Simulation summary

We ran r2SCAN+rVV10 on the reaction MoO2Cl2 → MoO2Cl* + Cl* (with one of the surface's O pulled off it and onto the Mo in the product's settled form) on amorphous HfO2 with 6.7 F per nm² (1.19 nm² cell) (remark: not checked against measurements; one patch of a glass that a learned potential made; the slab has a lower form) and found that its energy of the adsorbed products relative to the separated reactants, with surface annealing is -1.95 eV.
We ran optB88-vdW//r2SCAN+rVV10 on the reaction Hf(NMe2)4 → C8H23HfN4* + H* (by C-H scission; Hf(NMe2)4 = tetrakis(dimethylamido)hafnium) at a full inhibitor layer of p-toluidine (bound by toluidine → C7H8N* + ½ H2; 1.9 per nm²) on pristine Ru(0001) (supercell area of 1.57 nm²) (remark: not checked against measurements) and found that its adsorbed-product state energy with respect to the isolated reactants is -0.02 eV.
When the reaction Mo(CO)6 → Mo(CO)5* + CO at a full inhibitor layer of (dimethylamino)dimethyl(octyl)silane (bound by SiMe2(nOct)(NMe2) + H* → SiC10H23* + C2H7N; 2.8 per nm²) on a-SiO2 with an OH site density of 4.1 sites/nm² (supercell area of 1.45 nm²) is calculated with HSE06-D3(BJ)//r2SCAN+rVV10 (remark: not checked against measurements; one patch of a glass that a learned potential made; the slab has a lower form), the adsorbed-product state energy with respect to the isolated reactants is 2.16 eV.
We ran transition-state theory on r2SCAN+rVV10 on GaCl3 adsorbed on a full inhibitor layer of butanethiol (bound by BuSH → C4H9S* + ½ H2; 5.6 per nm²) on bare TiN(100) slab (in-plane cell area 1.78 nm², pressure of the gas 10 Pa) (remark: not checked against measurements; the reference layer relaxed to a lower form; with estimated vibrations) and found that its common logarithm of the fraction of sites occupied by the intact molecule at equilibrium at 250 °C, disregarding reactions is -9.0.
When the reaction MoO2Cl2 → MoO2Cl2* (between the inhibitors) at a full inhibitor layer of hexanethiol (bound by HexSH → C6H13S* + ½ H2; 5.9 per nm²), less one molecule per cell, on pristine Mo(110) (in-plane cell area 1.54 nm², pressure of the gas 10 Pa) is calculated with transition-state theory on optB88-vdW//r2SCAN+rVV10 (remark: not checked against measurements; from a constrained structure, not a true saddle; the adsorbed precursor is ionized, so this holds only at about one per cell; the inhibitors move aside, over an unknown barrier; the reference layer relaxed to a lower form; the top may be a constrained point on the way into the layer; with estimated vibrations), the log10 of the rate constant from the adsorbed state in s⁻¹ at 400 °C is 7.0.
When tetrakis(dimethylamido)hafnium adsorbed on a full inhibitor layer of dichlorodimethylsilane (bound by SiMe2Cl2 → SiC2H6* + 2 Cl*; 2.0 per nm²) on bare W(110) (1.48 nm² cell) is calculated with r2SCAN+rVV10 (remark: not checked against measurements; the inhibitors move aside, over an unknown barrier), the non-dissociative adsorption energy (negative if bound) is -0.86 eV.
When bis(ethylcyclopentadienyl)ruthenium adsorbed on a full inhibitor layer of 1,2-ethanedithiol (bound by ethanedithiol → C2H5S2* + ½ H2; 6.1 per nm²), less one molecule per cell, on pristine Cu(111) (in-plane cell area 1.48 nm², pressure of the gas 10 Pa) is calculated with transition-state theory on optB88-vdW//r2SCAN+rVV10 (remark: not checked against measurements; the reference layer relaxed to a lower form; with estimated vibrations), the common logarithm of the fraction of sites occupied by the intact molecule at equilibrium at 250 °C, disregarding reactions is -5.1.
When the reaction N-H* + Ru(PhEt)(Et-chd) → N-Ru(Et-chd)(PhEt·H)* (Ru(PhEt)(Et-chd) = (1-ethyl-1,4-cyclohexadiene)(ethylbenzene)ruthenium) on amorphous Si3N4 with 4.3 × 10¹⁴ F/cm² and 4.3 × 10¹⁴ NH/cm² (supercell area of 1.16 nm²) is calculated with r2SCAN+rVV10 (remark: not checked against measurements; its edge-sharing tetrahedra may be unusually reactive; one patch of a glass that a learned potential made; the slab has a lower form), the energy of the adsorbed products relative to the separated reactants, with surface annealing is -0.09 eV.
When the reaction Mo(CO)2(NO)* + H2 → Mo(CO)(NO)(H2)* + CO on amorphous TiO2 with 4.1 OH per nm², carrying the product of O-H* + Mo(MeCp)(CO)2(NO) → O-Mo(CO)2(NO)* + MeCpH (in-plane cell area 1.46 nm², pressure of the gas 10 Pa) is calculated with transition-state theory on optB88-vdW//r2SCAN+rVV10 (remark: not checked against measurements; one patch of a glass that a learned potential made; with estimated vibrations), the lg(r_net / s⁻¹) per site, competing pathways excluded, T = 150 °C is -18.9, the lg(r_net / s⁻¹) per site, competing pathways excluded, T = 250 °C is -14.8, the lg(r_net / s⁻¹) per site, competing pathways excluded, T = 350 °C is -12.0 and the lg(r_net / s⁻¹) per site, competing pathways excluded, T = 450 °C is -10.0.
We ran rev-vdW-DF2//r2SCAN+rVV10 on the reaction Mo(cht)(CO)2* + H2 → MoH(cht)(CO)2* + H* (with that H on an atom that held the fragment) on amorphous MoO3 with 4.1 OH per nm² (a model of molybdenum's native oxide), carrying the product of Mo(cht)(CO)3 → Mo(cht)(CO)2* + CO (supercell area of 1.46 nm²) (remark: not checked against measurements; a higher saddle may lie on the way; a lower path may exist; a spin crossing wasn't calculated; one patch of a glass that a learned potential made; the precursor's own reaction is doubtful; the reference surface relaxed to a lower form; the surface rearranged as it relaxed) and found that its apparent barrier (transition state vs. separated reactants) is 1.74 eV.
When the reaction Hf(NMe2)4 → C8H23HfN4* + H* (by C-H scission; Hf(NMe2)4 = tetrakis(dimethylamido)hafnium) at a full inhibitor layer of butanethiol (bound by BuSH + OH* → C4H9S* + H2O; 3.8 per nm²) on amorphous RuO2 film on Ru(0001) bearing 3.8 OH/nm² (model of the native oxide on Ru) (in-plane cell area 1.57 nm², pressure of the gas 10 Pa) is calculated with transition-state theory on r2SCAN+rVV10 (remark: not checked against measurements; an unconfirmed saddle; its electronic state is in doubt; one patch of a glass that a learned potential made; the product can fall back, so it assumes a further step that takes 1 s; with estimated vibrations), the lg(r_net / s⁻¹) per site, competing pathways excluded, T = 150 °C is -18.0, the lg(r_net / s⁻¹) per site, competing pathways excluded, T = 250 °C is -18.1 and the lg(r_net / s⁻¹) per site, competing pathways excluded, T = 350 °C is -18.1.
When the reaction [C4H9S]* + Ru(tmm)(CO)3 → [C4H9S]Ru(tmm)(CO)2* + CO (Ru(tmm)(CO)3 = tricarbonyl(trimethylenemethane)ruthenium) at a full inhibitor layer of butanethiol (bound by BuSH + OH* → C4H9S* + H2O; 5.7 per nm²), less one molecule per cell, on OH-terminated wz-CoO(0001), 5.7 bridge-bonded OH per nm², a model for cobalt's native oxide (supercell area of 1.40 nm²) is calculated with optB88-vdW//r2SCAN+rVV10 (remark: not checked against measurements; from a constrained structure, not a true saddle; this method nearly closes the oxide's gap), the apparent barrier (transition state vs. separated reactants) is 3.68 eV and the transition-state energy relative to the adsorbed state is 4.33 eV.
When the reaction MoCl3(μ-O)* + H2 → MoHCl2(μ-O)* + HCl on Si(100)-(2×1), with one H on each dimer atom, carrying the product of MoOCl4 → MoOCl3* + Cl* (opening one of the surface's Si-Si bonds) (in-plane cell area 1.18 nm², pressure of the gas 10 Pa) is calculated with transition-state theory on HSE06-D3(BJ)//r2SCAN+rVV10 (remark: not checked against measurements; a lower path may exist; other bonds change too; the precursor's own reaction is doubtful), the lg(r_net / s⁻¹) per site, competing pathways excluded, T = 150 °C is -9.5, the lg(r_net / s⁻¹) per site, competing pathways excluded, T = 250 °C is -7.2, the lg(r_net / s⁻¹) per site, competing pathways excluded, T = 350 °C is -5.7 and the lg(r_net / s⁻¹) per site, competing pathways excluded, T = 450 °C is -4.6.
We ran transition-state theory on optB88-vdW//r2SCAN+rVV10 on B2H6 adsorbed on H-terminated Ge(100)-(2×1), one H per surface dimer atom (supercell area of 1.28 nm²) (remark: not checked against measurements) and found that its log10 of the rate coefficient for molecular desorption in s⁻¹ at 150 °C is 12.4, its log10 of the rate coefficient for molecular desorption in s⁻¹ at 250 °C is 12.8, its log10 of the rate coefficient for molecular desorption in s⁻¹ at 350 °C is 13.0 and its log10 of the rate coefficient for molecular desorption in s⁻¹ at 450 °C is 13.2.